DFT results

[CCSD(T)//ωB97X-D3(BJ)] gas-phase electron-impact dissociative ionization PbBr3 + e⁻ → Br⁺ + PbBr2 + 2e⁻ (remark: not checked against measurements): thermochemical onset at 0 K = 12.41 eV
[r2SCAN-D4//ωB97X-D3(BJ)] the gas-phase dissociative ionization e⁻ + NbCl5(PH3) → NbCl4(PH3) + Cl⁺ + 2 e⁻ (remark: not checked against measurements): thermochemical onset at 0 K = 16.15 eV
[B2GP-PLYP-D3(BJ)//ωB97X-D3(BJ)] gas-phase ion-pair formation e⁻ + Nb(vinyl)Cl4 → NbCl4⁻ + C2H3⁺ + e⁻ (remark: not checked against measurements): thermochemical onset at 0 K = 8.24 eV
[CCSD(T)//ωB97X-D3(BJ)] gas-phase dissociative electron attachment e⁻ + InMe3(PH3) → InMe2(PH3)⁻ (as loosely held pieces) + CH3 (remark: not checked against measurements): thermochemical onset at 0 K = 1.57 eV
[r2SCAN-D4//ωB97X-D3(BJ)] gas-phase dissociative electron attachment e⁻ + Zr(MeCp) → Zr + MeCp⁻ (remark: not checked against measurements; a ground state's spin is unsure; an atom's spin-orbit lowering may be too small): thermochemical onset at 0 K = 2.69 eV
[CCSD(T)//ωB97X-D3(BJ)] the gas-phase ion-pair formation e⁻ + AsMe2(NHMe) → AsMe2⁻ + NHMe⁺ (rearranged) + e⁻ (remark: not checked against measurements): thermochemical onset at 0 K = 7.97 eV
[ωB97M-V//ωB97X-D3(BJ)] dissociative electron attachment to gas-phase Sb(CF3)2 forming CF3⁻ and Sb(CF3) (remark: not checked against measurements): thermochemical onset at 0 K = 0.41 eV
[B2GP-PLYP-D3(BJ)//ωB97X-D3(BJ)] gas-phase dissociative electron attachment e⁻ + GeCl2(NEtMe) → GeCl(NEtMe) + Cl⁻ (remark: not checked against measurements): thermochemical onset at 0 K = -1.56 eV
[PBE0-D3(BJ)//ωB97X-D3(BJ)] the gas-phase dissociative ionization e⁻ + SiMe3(SH) → SiMe2(SH) + CH3⁺ + 2 e⁻ (remark: not checked against measurements): thermochemical onset at 0 K = 13.71 eV
[r2SCAN-D4//ωB97X-D3(BJ)] gas-phase dissociative electron attachment e⁻ + Al(iPr)3 → Al(iPr)2 + iPr⁻ (remark: not checked against measurements): thermochemical onset at 0 K = 3.10 eV
[r2SCAN-D4//ωB97X-D3(BJ)] the gas-phase dissociative electron attachment e⁻ + ReOBr → ReBr⁻ + O (remark: not checked against measurements; includes a large, rough spin-orbit shift): thermochemical onset at 0 K = 5.38 eV
[ωB97M-V//ωB97X-D3(BJ)] gas-phase ion-pair dissociation e⁻ + HfF(NH3) → Hf(NH3)⁺ + F⁻ + e⁻ (remark: not checked against measurements): thermochemical onset at 0 K = 9.05 eV
[r2SCAN-D4//ωB97X-D3(BJ)] gas-phase dissociative ionization e⁻ + GaMe2(NSi2H6) → GaMe2⁺ + NSi2H6 + 2 e⁻ (remark: not checked against measurements): thermochemical onset at 0 K = 10.05 eV
[CCSD(T)//ωB97X-D3(BJ)] gas-phase electron-impact dissociative ionization BBr2(SH) + e⁻ → SH⁺ + BBr2 + 2e⁻ (remark: not checked against measurements): thermochemical onset at 0 K = 14.77 eV
[ωB97M-V//ωB97X-D3(BJ)] the gas-phase dissociative ionization e⁻ + GeMe3(CF3) → GeMe2(CF3) + CH3⁺ + 2 e⁻ (remark: not checked against measurements): thermochemical onset at 0 K = 13.22 eV
[PBE0-D3(BJ)//ωB97X-D3(BJ)] the gas-phase dissociative ionization e⁻ + WOCl4(NCMe) → WOCl4⁺ + MeCN + 2 e⁻, NCMe: acetonitrile (remark: not checked against measurements): thermochemical onset at 0 K = 10.93 eV
[r2SCAN-D4//ωB97X-D3(BJ)] gas-phase negative ion formation via e⁻ + FeBr(CO) → Fe(CO)⁻ + Br (remark: not checked against measurements): thermochemical onset at 0 K = 3.42 eV
[PBE0-D3(BJ)//ωB97X-D3(BJ)] gas-phase dissociative ionization e⁻ + Mo(iPrCp)2H2 → Mo(iPrCp)2H⁺ (rearranged) + H + 2 e⁻ (remark: not checked against measurements; a ground state's spin is unsure): thermochemical onset at 0 K = 8.47 eV
[PBE0-D3(BJ)//ωB97X-D3(BJ)] the gas-phase dissociative ionization e⁻ + Ta(NEt)Br3 → Ta(NEt)Br2⁺ + Br + 2 e⁻ (remark: not checked against measurements): thermochemical onset at 0 K = 11.82 eV
[r2SCAN-D4//ωB97X-D3(BJ)] gas-phase dissociative ionization e⁻ + Ir(cod) → Ir + cod⁺ + 2 e⁻, cod: 1,5-cyclooctadiene (remark: not checked against measurements; includes a large, rough spin-orbit shift): thermochemical onset at 0 K = 11.79 eV
[B2GP-PLYP-D3(BJ)//ωB97X-D3(BJ)] gas-phase dissociative electron attachment e⁻ + TaF4(OSiMe3) → TaF3(OSiMe3)⁻ + F (remark: not checked against measurements): thermochemical onset at 0 K = 4.58 eV
[ωB97M-V//ωB97X-D3(BJ)] the gas-phase ion-pair formation e⁻ + GaMe(iPr) → GaMe⁺ + iPr⁻ + e⁻ (remark: not checked against measurements): thermochemical onset at 0 K = 9.07 eV
[ωB97M-V//ωB97X-D3(BJ)] gas-phase dissociative electron attachment e⁻ + 1-C4F8 → C2F5 + C2F3⁻, parent molecule: octafluoro-1-butene (remark: not checked against measurements): thermochemical onset at 0 K = 2.21 eV
[PBE0-D3(BJ)//ωB97X-D3(BJ)] gas-phase dissociative ionization e⁻ + InCl2(Me-amd) → InCl(Me-amd) + Cl⁺ + 2 e⁻, Me-amd: N,N'-dimethylacetamidinato (remark: not checked against measurements): thermochemical onset at 0 K = 16.96 eV
[PBE0-D3(BJ)//ωB97X-D3(BJ)] the gas-phase dissociative electron attachment e⁻ + IrMe(CO) → IrMe⁻ + CO (remark: not checked against measurements): thermochemical onset at 0 K = 1.36 eV
[ωB97M-V//ωB97X-D3(BJ)] gas-phase ion-pair formation e⁻ + HfCl3(StBu) → HfCl2(StBu)⁺ (rearranged) + Cl⁻ + e⁻ (remark: not checked against measurements): thermochemical onset at 0 K = 8.09 eV
[ωB97M-V//ωB97X-D3(BJ)] gas-phase ion-pair process e⁻ + TaCl(NH2) → TaCl⁺ + NH2⁻ + e⁻ (remark: not checked against measurements; a ground state's spin is unsure; spin-contaminated): thermochemical onset at 0 K = 11.53 eV
[B2GP-PLYP-D3(BJ)//ωB97X-D3(BJ)] the gas-phase dissociative ionization e⁻ + tBu-amd → CH3C(N)NC(CH3)3⁺ (rearranged) + tBu + 2 e⁻, parent molecule: the neutral radical of the N,N'-di-tert-butylacetamidinato ligand (remark: not checked against measurements): thermochemical onset at 0 K = 8.44 eV
[r2SCAN-D4//ωB97X-D3(BJ)] gas-phase dissociative electron attachment e⁻ + AsHMe2 → AsMe2 + H⁻ (remark: not checked against measurements): thermochemical onset at 0 K = 2.29 eV
[ωB97M-V//ωB97X-D3(BJ)] gas-phase ion-pair formation e⁻ + AlMe3(C2H4) → AlMe2(C2H4)⁺ + CH3⁻ + e⁻ (remark: not checked against measurements): thermochemical onset at 0 K = 8.86 eV
[r2SCAN-D4//ωB97X-D3(BJ)] gas-phase negative ion formation via e⁻ + FeOCl → FeCl⁻ + O (remark: not checked against measurements; a ground state's spin is unsure): thermochemical onset at 0 K = 3.42 eV
[ωB97M-V//ωB97X-D3(BJ)] O-atom loss on electron ionization of gaseous BOCl (products: BCl⁺ + O + 2 e⁻) (remark: not checked against measurements): thermochemical onset at 0 K = 18.12 eV